Calculated properties

crystal  symmetry  case  theory  remark  result
4H-silicon carbide  -  complex of a S atom occupying a C lattice site and a vanadium atom occupying a Si lattice site, 4H polytype, charge 0, spin 3/2, on the quasi-cubic site of C and the quasi-cubic site of Si, about Cs symmetry, nucleus: Si with 4 C at 1.82 to 1.91 Å, 3.14 Å from the atom with the most spin, mean of 2 alike  PBEsol on HSE06 geometries  -  local spin population from Voronoi analysis 0.027 electrons
monoclinic HfO2  P21/c  Cd on Hf's site, charge -1, spin 1/2, about C1 symmetry, nucleus: Hf with 7 O at 2.08 to 2.16 Å, 2.08 Å from the atom with the most spin  HSE06  this charge is never the stable one  local spin population from Voronoi analysis -0.016 electrons; s-orbital spin population in the atom's PAW sphere -0.001 electrons; atomic p spin population ρ_p (PAW sphere) -0.001 electrons; d-projected spin magnetization within the atom's PAW sphere -0.016 electrons